Within HSE, Al2YLa [Amm2, #38] is found to have a computed band gap of 0.0 eV.